## Ru2N (P42/mnm)
DFT (PBEsol) results
volume per atom: 11 Å3/atom

## Bi5SbSe6 (P3m1)
SevenNet-0+D3(BJ) (machine-learned potential) results
elastic constant C44: 17.77 GPa
ν_VRH: 0.364